Computed values

formula, space group, system, theory, remark, result
interstitial H in amorphous In-Ga-Zn oxide (In:Ga:Zn = 2:1:1), -, -, HISS, a learned potential made the glass; not checked against measurements; only 8 of 32 sites gave a value; in r2SCAN it would probably ionise first at some sites; a larger cell would probably lower r2SCAN's barrier at most sites, "standard deviation over sites of the lowest single-hop barrier (charge -1, from H on metal to a hydroxyl) 0.36 eV"
an adlayer of NH2 on Si-terminated NbSi2(10-12), -, 1.53 nm² cell, rev-vdW-DF2, not checked against measurements; the surface itself rearranges, "mean formation energy per adsorbate (7.8 per nm², against NH3(g) and H2(g)) -0.78 eV; mean formation energy per adsorbate (9.8 per nm², against NH3(g) and H2(g)) -0.65 eV; mean formation energy per adsorbate (11.7 per nm², against NH3(g) and H2(g)) -0.50 eV; mean formation energy per adsorbate (13.7 per nm², against NH3(g) and H2(g)) -0.40 eV"
CHCHC adsorbed on Rh(111) precovered with 4.0 C per nm², -, 1.01 nm² cell, optB88-vdW//rev-vdW-DF2, "the same calculation in rev-vdW-DF2 missed its lab check on clean surfaces; the layer rearranges into a higher form than its reference, and a lower one may exist", formation energy (against CH4(g) and H2(g)) 3.80 eV; change in adsorption energy from the clean surface (positive if weaker) 0.58 eV
gas-phase reaction Ta(NEt2)5 → Ta(NEt2)4 + NEt2, -, -, PBE0-D3(BJ), -, Ta-N distance to the leaving ligand in the reactant 2.073 Å; total Wiberg-Mayer bond order to the leaving ligand 0.86; relaxed force constant of the bond that breaks 246 N/m; Bader charge on the leaving ligand in the reactant -0.56 e; electronic dissociation energy to unrelaxed fragments 383 kJ/mol
N on O's site in amorphous In2O3, -, "at an O site originally bonded to In at 2.09 Å, In at 2.10 Å, In at 2.17 Å, Fermi level at the conduction band minimum, against ½N2 and ½O2", r2SCAN, "a learned potential made the glass; not checked against measurements, and a related check on crystals missed; a single hole may be bound too weakly; one site in one model", formation energy (charge 0) 4.44 eV
gas-phase reaction Ba(dmamp)2 → Ba(dmamp) + dmamp, -, dmamp: 1-dimethylamino-2-methyl-2-propoxo, PBE0-D3(BJ), not checked against measurements, bond dissociation enthalpy at 298 K 400.7 kJ/mol; reaction entropy at 298 K and 1 bar 217 J/(mol K)
transition state of the gas-phase ligand exchange Ru(CH3)Cp(CO)2 + AlH3 → RuHCp(CO)2 + AlH2(CH3), -, singlet path, ωB97X-D3(BJ), -, Ru-C distance (breaking bond) 2.78 Å; Ru-C Mayer bond order (breaking bond) 0.25; Al-H distance (breaking bond) 1.64 Å; Al-H Mayer bond order (breaking bond) 0.65; Ru-H distance (forming bond) 2.38 Å; Ru-H Mayer bond order (forming bond) 0.21
CH3CN(ads) → CH2CN(ads) + H(ads) on the Mo(110) surface, -, -, harmonic transition-state theory on r²SCAN+rVV10//rev-vdW-DF2, the same calculation in rev-vdW-DF2 missed its lab check on barriers, "log10 of the forward rate constant in s⁻¹ (200 °C) 4.2; log10 of the forward rate constant in s⁻¹ (300 °C) 5.8; log10 of the forward rate constant in s⁻¹ (400 °C) 6.8; log10 of the backward rate constant in s⁻¹ (300 °C, per site at unit coverages) 6.6; log10 of the reaction probability per collision from the gas (300 °C) 0.0"
monoclinic ZrO2, P21/c, "Cl on O's site next to interstitial H, charge +2, at a 3-fold site of O, C1 symmetry, local vibrational mode: the 2nd highest of 2, a bend or wag of H across its bond to O", r2SCAN, -, share of the mode's kinetic energy (on the defect's H) 0.86; share of the mode's kinetic energy (on an O 0.97 Å from the defect's H) 0.07
a-InGaZnO4 cooled at a rate of 270 × 10¹² K/s, -, "O atom (bonded to 2 Ga and 1 Zn; 3.15 Å from the defect) at an O vacancy holding one H (charge -1; as H on metal; the missing O was bonded to 1 In and 3 Zn; nearest metals In at 1.6 Å, In at 1.8 Å, Zn at 2.0 Å, Zn at 3.6 Å and In at 3.9 Å)", r2SCAN, "not checked against measurements; a learned potential made the glass; metals trap two of the electrons, and in HSE06 such forms are almost never as stable as charge +1; includes a lasting rearrangement of the glass; without the cell's charged background, about 0.2 eV higher per unit of positive charge; with the core hole its sign may differ", initial-state O 1s binding-energy shift (relative to its element's mean in the defect-free film) 0.33 eV; initial-state O 1s binding-energy shift (relative to the same atom without the defect) 0.12 eV
perovskite (SrTiO3)_8 containing 2 substitutional Hf at Ti positions, -, "one quasi-random cell, stress-free, space group Cmc21, pseudocubic axes a ≤ b ≤ c", LDA, not checked against measurements; functionals give different space groups; omits the quantum motion that keeps real SrTiO3 non-polar; includes local shifts around the defects, mean polar displacement of Ti along a 0.000 Å; mean polar displacement of Ti along b 0.000 Å; mean polar displacement of Ti along c 0.096 Å
the reaction RuCl2(CO)3* + Si* → RuCl(CO)3* + SiCl* on Ru/Si-terminated CsCl-type RuSi(110), -, -, harmonic transition-state theory on RPBE//rev-vdW-DF2, -, "log10 of the forward rate constant in s⁻¹ (200 °C, per site at unit coverages) 8.5; log10 of the forward rate constant in s⁻¹ (300 °C, per site at unit coverages) 9.2; log10 of the forward rate constant in s⁻¹ (400 °C, per site at unit coverages) 9.7; log10 of the backward rate constant in s⁻¹ (300 °C, per site at unit coverages) -1.6"